DFT results

| formula | space group | method | electrons per atom (filled shells, K 3p) | band centre from the valence band top (filled shells, K 3p) [eV] | electrons per atom (filled shells, Mo 4d) | band centre from the valence band top (filled shells, Mo 4d) [eV] | electrons per atom (filled shells, O 2p) | band centre from the valence band top (filled shells, O 2p) [eV] |
|---|---|---|---|---|---|---|---|---|
| KMoOCl4 | P21/c | r2SCAN+U+rVV10 | 6.0 | -11.63 | 3.8 | -3.82 | 4.4 | -3.95 |